{"formula": "BaAu3Si", "sg": "R3m, no. 160", "xc": "r²SCAN+SOC", "density of states within about 0.2 eV of the Fermi level [states/eV per atom]": 0.311}
{"formula": "Mg2InBi", "sg": "P4/mmm, no. 123", "case": "arsenic-for-bismuth substitution, 1 in 8", "xc": "WC", "remark": "doubtful: it includes the strain energy of another functional's geometry", "substitution energy [eV]": -0.2}
{"formula": "WPt8", "sg": "I4/mmm, no. 139", "case": "palladium-for-platinum substitution (next to 10 Pt and 2 W), 1 in 24", "xc": "DFT-r2SCAN", "lattice constant a [Å]": 8.379, "lattice constant c [Å]": 3.909, "mean distance from the doped site to its 12 nearest neighbours [Å]": 2.771, "change in volume per atom [%]": -0.159}
{"formula": "MgLaSi2", "sg": "I4_1/amd, no. 141", "case": "gadolinium-for-lanthanum substitution, 1 in 8", "xc": "DFT-PBEsol", "lattice constant a [Å]": 4.260, "lattice constant c [Å]": 36.71, "mean distance from the doped site to its 14 nearest neighbours [Å]": 3.292, "change in volume per atom [%]": -0.842}
{"formula": "(010)-oriented La2WN4 surface", "sg": "Fddd, no. 70", "case": "13.3 Å film", "xc": "DFT-r2SCAN", "surface energy [J/m²]": 1.4}
{"formula": "(100)-oriented Pd2Au3Sn2 surface", "sg": "C2/m, no. 12", "case": "13.8 Å film", "xc": "DFT-HSE06", "remark": "doubtful: it includes the strain energy of another functional's geometry", "surface energy [J/m²]": 0.9}
{"formula": "Ga7PAs6", "sg": "Cm, no. 8", "case": "neutral gallium vacancy (site 6 of 7), 42-atom cell", "xc": "BLYP", "remark": "doubtful", "net spin moment of the cell [μB]": 0.007, "largest spin moment on one atom [μB]": 0.001}
{"formula": "(100)-oriented ZrPd2Cu surface", "sg": "Pmmn, no. 59", "case": "9.1 Å film", "xc": "r²SCAN+rVV10", "calculated band gap [eV]": 0.0}
{"formula": "ZrTa3Ir4Si4", "sg": "Pm, no. 6", "case": "niobium-for-tantalum substitution (next to 6 Ir, 5 Si and 4 Ta), 1 in 6", "xc": "DFT-r2SCAN", "lattice constant a [Å]": 6.439, "lattice constant b [Å]": 3.827, "lattice constant c [Å]": 7.304, "mean distance from the doped site to its 15 nearest neighbours [Å]": 2.961, "change in volume per atom [%]": 0.125}
{"formula": "MnAg3Se4", "sg": "I-42m", "case": "(100) surface, 5.8 Å film", "xc": "DFT-HSE06", "net moment [μB per atom]": 0.2}
{"formula": "ordered Ba0.25Sr0.75Po", "sg": "Pm-3m, no. 221", "xc": "DFT-PBEsol", "bulk modulus [GPa]": 31}
{"formula": "Ni15Sn4Sb", "sg": "P4/mmm, no. 123", "xc": "SOGGA", "remark": "doubtful: the average over energy may be far from the value at the Fermi level itself, and can even change the other way", "density of states within about 0.4 eV of the Fermi level [states/eV per atom]": 0.669}